Computed values

Sc-doped (10-12)[1-210] symmetric tilt GB in hcp Ru, solute on the Ru site 2.9 Å away from the interface plane, boundary area of 0.69 nm² per solute atom by r2SCAN (remark: this method missed its lab check) => segregation energy from a substitutional site in bulk Ru (negative if bound) -0.20 eV